Calculations on Ca1 Ge1 Ni1 in P4/nmm, tetragonal with DFT-r2SCAN yield a reflectance (450 nm) of 36 %, a reflectance (550 nm) of 50 %, a reflectance (633 nm) of 46 % and a reflectance (650 nm) of 46 %.

With DFT-HSE06, we obtain for Ra3In2O5Cl2 in I4/mmm a calculated band gap of 2.51 eV.

Calculations on SrNiIn5 in P4/mmm with DFT-r2SCAN yield a nearest neighbours (Ni–In) of 2.75 Å and a nearest neighbours (Sr–In) of 3.31 Å.

Calculations on Br6 Ce1 K1 Rb2 in P21/c, monoclinic with DFT-HSE06 yield a calculated band gap of 4.85 eV.

With DFT-r2SCAN, we obtain for Co1 Fe2 in Cmmm, orthorhombic an absorption of a small sphere in water (400 to 700 nm) of 13 μm²/μm³ and an absorption of a small sphere in water (700 to 1350 nm) of 5.7 μm²/μm³.

Calculations on Al20 Ti2 Y1 in Fd-3m, cubic with DFT-r2SCAN yield a field gradient Vzz (Y) of 0.00 ×10²¹ V/m², a field gradient Vzz (Ti) of -3.14 ×10²¹ V/m², a field gradient's asymmetry (Ti) of 0.00, a quadrupole coupling size (Ti) of 18.7 MHz and a highest NQR line (Ti) of 4.02 MHz.

Calculations on Ge5 Ir3 Y2 in Ibam, orthorhombic with DFT-r2SCAN yield a colour CIELAB (L*) of 71, a colour CIELAB (a*) of 0.00, a colour CIELAB (b*) of -1 and a colour CIELAB (C*) of 1.

Calculations on In1 Pd2 Pt6 in P42/mnm, tetragonal with DFT-r2SCAN yield a colour CIELAB (L*) of 86, a colour CIELAB (a*) of 1, a colour CIELAB (b*) of 4 and a colour CIELAB (C*) of 4.